Calculated properties

PBEsol gives 2H-CuGaO2 (P63/mmc) (+1% biaxial strain in the (0001) plane) a CBM effective mass of 0.47 m_e.
PBEsol gives monoclinic O6Pb2SnZr (No. 8) a CBM effective mass of 0.34 m_e.
LDA predicts that rhombohedral Hg2I6Pb (No. 160) has a CBM effective mass of 0.36 m_e.
PBE+D3 predicts that orthorhombic HgP2Sr2 (No. 72) has a CBM effective mass of 0.73 m_e.
r2SCAN predicts that trigonal HfPb3Se9Zr2 (No. 156) has a CBM effective mass of 0.83 m_e.
LDA predicts that rhombohedral Ga2O6Zn3 (No. 160) (+3% shear deformation between [11-20] and [1-100]) has a CBM effective mass of 0.16 m_e.
PBE predicts that tetragonal BrClK2 (No. 123) has a CBM effective mass of 0.42 m_e.
PBE gives an ultrathin sheet of Ge3Se4Sn (both in-plane lattice constants changed by -0.8%) a CBM effective mass of 0.19 m_e.
PBEsol gives orthorhombic yttrium monoaluminate (No. 74) a CBM effective mass of 0.78 m_e.
LDA predicts that orthorhombic AsNa (No. 19) has a CBM effective mass of 0.28 m_e.
PBE+D3(BJ) gives monoclinic Li2Nb4O11 (No. 12) (P = 12 GPa) (remark: doubtful) a CBM effective mass of 1.07 m_e.
PBE gives orthorhombic Ge3O8Si (No. 65) (biaxially strained by +1.5% in the (001) plane) a CBM effective mass of 0.25 m_e.
PBEsol predicts that Pb2Se2VO8Cl (P21) (+1.5% shear strain between [010] and [100]) (remark: doubtful) has a CBM effective mass of 2.07 m_e.
PBE gives LaTaN2O (Fmmm) (-1% uniaxial strain along [010]) a CBM effective mass of 0.37 m_e.
AM05 predicts that monoclinic CdHgS2 (No. 8) (under uniaxial strain of -1% in the [100] direction) has a CBM effective mass of 0.06 m_e.
rev-vdW-DF2 predicts that Hf4SSe7 (Cm) (+2.4% biaxial strain in the (100) plane) (remark: doubtful) has a CBM effective mass of 0.55 m_e.
PBE+D3(BJ) gives rocksalt caesium chloride a CBM effective mass of 0.41 m_e.
PBE predicts that hexagonal ClH2La (No. 191) has a CBM effective mass of 0.83 m_e.
GLLB-SC gives monoclinic GaIn2N4Y (No. 6) (P = 3 GPa) a CBM effective mass of 0.16 m_e.
PBEsol predicts that tetragonal AlCu2InSe4 (No. 82) (under uniaxial strain of -3% in the [100] direction) (remark: doubtful: the gap is so narrow that the bands may be inverted) has a CBM effective mass of 0.04 m_e.
PBE+D3(BJ) predicts that PbHgTe2 (R3m) (+3.6% biaxial strain in the (0001) plane) (remark: doubtful) has a CBM effective mass of 0.63 m_e.
LAK predicts that ScPb2TaO6 (P4/mmm) (remark: doubtful) has a CBM effective mass of 0.49 m_e.
GLLB-SC predicts that triclinic vanadium(V) oxide arsenate (No. 2) (biaxially strained by +2% in the (001) plane) (remark: doubtful) has a CBM effective mass of 6.43 m_e.
PBE predicts that α-diiron trioxide (remark: doubtful: the run may have ended in a false, metastable or unconverged electronic or spin state) has a CBM effective mass of 2.97 m_e.